Calculated properties

According to r2SCAN+rVV10, rhombohedral Bi$_2$Te$_3$(0001) grown on rhombohedral LaAlO$_3$(01$\bar{1}$2) has a minimum atom–atom distance between film and substrate of 2.05 Å.
According to r2SCAN+rVV10, trigonal PtSe$_2$(0001) grown on trigonal CaIr$_2$P$_2$(0001) has a minimum atom–atom distance between film and substrate of 2.41 Å and an interfacial dipole energy of 0.746 eV.
According to r2SCAN+rVV10, NaCl-type NaH(100) grown on cubic Si(111), fit 3 has a minimum atom–atom distance between film and substrate of 1.54 Å.
According to r2SCAN+rVV10, orthorhombic SrNbO$_3$(100) grown on δ-UO$_3$(110), fit 2 has a minimum atom–atom distance between film and substrate of 1.91 Å and an interfacial dipole energy of -3.02 eV.